Simulation summary

BaEuO₂ [R3̄m] / r2SCAN / ρ 7.29 g cm⁻³ / decomposition energy ΔE_d (compound minus competing phases) 22 meV/atom / crystal binding energy relative to isolated atoms 5.35 eV per atom / density of states at the Fermi energy 0.76 per eV per atom
CsTi₂Se₄ [R3̄m] / PBE / total magnetic moment per atom 0.00 Bohr magnetons per atom
Li₄Ni₅O₇ [P3̄m1] / r2SCAN / atomic volume 8.5 Å³ per atom
bcc Dy, spin-restricted / r2SCAN / ρ 8.45 g cm⁻³ / density of states at the Fermi energy 2.195 per eV per atom [experiment: Dy (β bcc, Im-3m): density 8.23 g/cm³ (1654 K)]
Sc₃CoC₄ [Immm] / r2SCAN / ρ 4.55 g cm⁻³ / decomposition energy ΔE_d (compound minus competing phases) -50 meV/atom / crystal binding energy relative to isolated atoms 6.44 eV per atom / density of states at the Fermi energy 0.35 per eV per atom
YAl(BO₃)₂ [R3̄] / LDA / ρ 4.11 g cm⁻³
⅔ F + ⅓ H on diamond (111) at +2% strain / VASP (PBE) / E_graft 0.703 eV per site
β-B₂O₃ / HSE06 / theoretical band-gap energy 10.64 eV [experiment: B2O3 (phase not stated): band gap 9.0 eV]
AcBO3 [P21/m] / r2SCAN / atomic volume 14.0 Å³ per atom
Cs₃TlV₂O₆F₂ [P3̄m1] / r2SCAN / atomic volume 21.4 Å³ per atom
Ba₅Ge₃H [I4/mcm], (112) face / r2SCAN+rVV10 / vacuum work function 2.03 eV
Si: silicon with 1 B, 1 N and 2 H added, and 1 Si removed, structure 395829 / our DFT code (PBEsol) / total energy change from the initial state -0.25 eV
La₂GeI₂ [P3m1] / r2SCAN+rVV10 / E_form -1.45 eV per atom
SrZrPt₂ [Pmmn], spin-restricted / r2SCAN+rVV10 / atomic volume 22.4 Å³ per atom
RbRh₂P₂ [I4/mmm], (001) face / r2SCAN+rVV10 / vacuum work function 1.62 eV
NbMoO₂(PO₄)₂ [P4] / r2SCAN / atomic volume 11.8 Å³ per atom
BaRh₂B₂H [I4/mmm] / r2SCAN / total magnetic moment per atom 0.00 Bohr magnetons per atom
HfOs [Pm3̄m], (211) face / PBE / surface energy γ 2.78 J/m^2
BaLa₃Sn₂ [P4/nmm] / PBE / maximum local moment m_max 0.09 Bohr magnetons / volume magnetization μ_0M 0.02 T / abs((N_↑ − N_↓)/(N_↑ + N_↓)) at E_F 10 % / ferromagnetic stabilization energy relative to the lowest competing magnetic order 2.8 meV per magnetic atom
NiAlSi [F4̄3m] / r2SCAN / E_form -0.53 eV per atom
Cs₃YAs₂ [Ibam], (100) face / r2SCAN+rVV10 / surface energy γ 0.22 J/m^2
BaCdOSe [P6₃mc] / r2SCAN / ρ 5.62 g cm⁻³ / decomposition energy ΔE_d (compound minus competing phases) -56 meV/atom / crystal binding energy relative to isolated atoms 4.00 eV per atom
Ag₂ZnCl₄ [Fd3̄m] / PBEsol / thermal pressure coefficient at 300 K (PBEsol) 2.01 MPa/K
Na₂ZnCl₄ [Pnma] / r2SCAN / hole self-trapping energy 0.98 eV / single-particle level of the hole polaron measured from the VBM 2.90 eV
ZnS with 50% ZnSe, doped with 10^17.25 cm⁻³ N, grown at 1000 °C with anion share 0 and 10^0 bar of hydrogen / our DFT code (r2SCAN) (remark: hydrogen from H2 or its compound with the anion, whichever gives it the lower chemical potential) / decimal logarithm of the hole number density per cubic centimetre 17.02 / log10 of the solid solubility limit in atoms/cm³ 19.55 / supersaturation in energy terms -0.785 eV
tetrarooseveltite (BiAsO₄) / G0W0@r2SCAN / theoretical E_g (G0W0) 4.92 eV
Ge₃Re₄Se₆ [Imm2] / r2SCAN+rVV10 / atomic volume 19.5 Å³ per atom
HF + CF₃COOH (T = 210 °C, p = 10000 Pa) / our DFT code (PBE-D3) (remark: the pressure is the additive's, beside 1,000 Pa of HF) / additive-assisted fraction of nitride ER 0.98 / oxide TS energy (with additive) 0.03 eV / log₁₀[ER_nitride/(nm/min)] 1.12 / base-10 logarithm of the selectivity for nitride 5.29
CaLaPd₆ [P4/mmm] / BEEF-vdW / ρ 8.98 g cm⁻³ / density of states at the Fermi energy 0.43 per eV per atom
stishovite (SiO₂), (100) face / r2SCAN+rVV10 / surface energy γ 1.64 J/m^2 [experiment: SiO2 (phase not stated): mean surface energy 0.287 J/m² (surface free energy in vacuo)]
Ti₆CN₆ [R3̄] / r2SCAN / E_form -1.68 eV per atom
DyNi₁₂B₆ [R3̄m] / r2SCAN / E_form -0.40 eV per atom